Simulation summary

Crystal & Case & Theory & Remark & Etch product desorption energy [eV] \\
\hline
HfO2(-111) (monoclinic, fluorinated surface, 18.3 F/nm²) & reaction Hf(OCH3)* + 3 F* → Hf vacancy + HfF3(OCH3)(g) at a top Hf atom (originally bonded to already come out onto the surface, 6.3 Å from its site, and has 6 F), on a reconstructed surface, cell area 1.31 nm² & ωB97M-V//r²SCAN+rVV10 & not checked against measurements; includes a rearrangement of the surface; the surface has many rebuilt forms, and lower ones may exist; the surface is metastable, as it has a lower form & 3.23 \\
LiF(100) slab & reaction Li(HCOO)* → Li vacancy + Li(HCOO)(g) at a top Li atom (originally bonded to 5 F), periodic surface cell, 1.18 nm² in area & HSE06-D3(BJ)//r²SCAN+rVV10 & not checked against measurements & 3.27 \\
NiCl2(10-14) & reaction Ni(CNCH3)2* + 2 Cl* → Ni vacancy + NiCl2(CNCH3)2(g) at a top Ni atom (originally bonded to 5 Cl), 1.44 nm² cell & rev-vdW-DF2//r²SCAN+rVV10 & not checked against measurements; another spin state is close in energy & 1.56 \\
LaF3(0001) & reaction La(NH3)2* + 3 F* → La vacancy + LaF3(NH3)2(g) at a top La atom (originally bonded to 9 F), 1.33 nm² cell & ωB97M-V//r²SCAN+rVV10 & not checked against measurements; a state may be metastable & 5.77 \\
F-terminated β-Ga2O3(010) (11.6 F/nm²) & reaction Ga(acnac)2* + F* → Ga vacancy + GaF(acnac)2(g) (acnac = 4-iminopent-2-en-2-olate) at a top Ga atom (originally bonded to 3 F and 2 O), periodic surface cell, 1.37 nm² in area & ωB97M-V//r²SCAN+rVV10 & not checked against measurements; a state may be metastable; the surface is metastable, as it has a lower form & 5.56 \\
bixbyite-structure In2O3(111) fluorinated to 3.4 F per nm² & reaction InCl* + 2 F* → In vacancy + InF2Cl(g) at a top In atom (originally bonded to 3 O and 3 F), periodic surface cell, 1.78 nm² in area & RPBE//r²SCAN+rVV10 & not checked against measurements & 3.46 \\
a-HfF4 & reaction Hf(HCOO)* + 3 F* → Hf vacancy + HfF3(HCOO)(g) at a top Hf atom (originally bonded to 6 F), periodic surface cell, 1.39 nm² in area & r²SCAN+rVV10 & not checked against measurements; one site of one small amorphous model & 3.55 \\
fivefold-coordinated site on GaF3(01-12) & reaction Ga(CH3)3* → Ga vacancy + Ga(CH3)3(g) at a top Ga atom (originally bonded to 5 F), periodic surface cell, 2.01 nm² in area & r²SCAN+rVV10 & not checked against measurements; a state may be metastable & 2.06 \\
defective α-AlF3(01-12) surface with one AlF3 added as an ad-unit & reaction Al(HCOO)* + 2 F* → AlF2(HCOO)(g) at the added Al atom (originally bonded to 5 F), periodic surface cell, 1.92 nm² in area & ωB97M-V//r²SCAN+rVV10 & not checked against measurements; a state may be metastable & 3.26 \\
CoCl2(10-14) slab & reaction Co(en)* + 2 Cl* → Co vacancy + CoCl2(en)(g) (en = ethylenediamine) at a top Co atom (originally bonded to 5 Cl), periodic surface cell, 1.49 nm² in area & rev-vdW-DF2//r²SCAN+rVV10 & not checked against measurements & 1.93 \\
ZrO2(-111) (monoclinic, fluorinated surface, 18.0 F/nm²) & reaction Zr(HCOO)2* + 2 F* → Zr vacancy + ZrF2(HCOO)2(g) at a top Zr atom (originally bonded to already come out onto the surface, 6.4 Å from its site, and has 6 F), on a reconstructed surface, cell area 1.33 nm² & ωB97M-V//r²SCAN+rVV10 & not checked against measurements; includes a rearrangement of the surface; the surface has many rebuilt forms, and lower ones may exist; the surface is metastable, as it has a lower form & 3.80 \\
clean wurtzite ZnO(10-10) surface & reaction Zn(OiPr)2* + 2 H* (on O) → Zn vacancy holding 2 H + Zn(OiPr)2(g) at a top Zn atom (originally bonded to 3 O), periodic surface cell, 1.34 nm² in area & ωB97M-V//r²SCAN+rVV10 & not checked against measurements & 4.03 \\
(0001) surface of fluorinated α-Al2O3, 15.3 F atoms/nm² & reaction AlH* + 2 F* → Al vacancy + AlHF2(g) at a top Al atom (originally bonded to 3 O and 3 F), periodic surface cell, 1.37 nm² in area & RPBE//r²SCAN+rVV10 & not checked against measurements & 2.19 \\
fluorinated anatase TiO2(101), with 10.3 F per nm² & reaction TiCl2* + 2 F* → Ti vacancy + TiF2Cl2(g) at a top Ti atom (originally bonded to 4 O and 2 F), 1.16 nm² cell & rev-vdW-DF2//r²SCAN+rVV10 & not checked against measurements; a state may be metastable & 2.81 \\
CuI(110) slab & reaction Cu(TMEDA)* + I* → Cu vacancy + CuI(TMEDA)(g) (TMEDA = tetramethylethylenediamine) at a top Cu atom (originally bonded to 3 I), periodic surface cell, 1.52 nm² in area & RPBE//r²SCAN+rVV10 & not checked against measurements; includes a rearrangement of the surface; the vacancy's form may be peculiar to r2SCAN+rVV10 & 0.29 \\
ZrF4 (β polymorph), (-111) surface & reaction Zr(py)* + 4 F* → Zr vacancy + ZrF4(py)(g) (py = pyridine) at a top Zr atom (originally bonded to 6 F), periodic surface cell, 1.80 nm² in area & ωB97M-V//r²SCAN+rVV10 & not checked against measurements; a state may be metastable & 2.88 \\